r2SCAN+rVV10 predicts that the band of the Hf-O stretch of OH bonded to Hf and Mo (mixed with the skeletal bend at Mo bonded to Cl and four O; Hf-O stretch of O bonded to Hf and Mo; one mode per cell) at the reacting site after the step O-H* + MoO2Cl2 → O-MoO2Cl* + HCl on amorphous HfO₂ with a surface OH density of 6.7 nm⁻² (1.2 nm² surface cell) (remark: such values missed their lab check in r2SCAN+rVV10; one small patch, and a learned potential made the glass; the product may have lower forms; less sure, as it couples to atoms that were held) has a wave number (harmonic) of 393 cm⁻¹ and a harmonic frequency with H replaced by D of 374 cm⁻¹. r2SCAN meta-GGA predicts that an O atom (bonded to 1 In, 1 Ga and 2 Zn at 1.90 to 2.14 Å) in a-InGaZnO (In:Ga:Zn = 4:1:1) (melt-quench model no. 7, without defects) (remark: such values missed their lab check; a learned potential made the glass) has a ¹⁷O quadrupolar coupling constant C_Q of 2.94 MHz and a quadrupole asymmetry parameter η of 0.47. HSE06-D3(BJ)//r2SCAN+rVV10 gives the reaction Zn* + SMe2(g) → Zn(SMe2)* at a top Zn atom (originally bonded to 4 Cl) on δ-ZnCl2(100) (1.82 nm² cell) (remark: not checked against measurements) a ΔE of ligand uptake of -0.74 eV. RPBE on r2SCAN geometries gives Sb on C's site in Ta2C (P-3m1) (rich limits set by the pure elements or spontaneous vacancies, ignoring other compounds) (remark: not checked against measurements) a solution energy of Sb under Ta-rich conditions, relative to bulk Sb of 6.73 eV and a solution energy of Sb under C-rich conditions, relative to bulk Sb of 8.72 eV.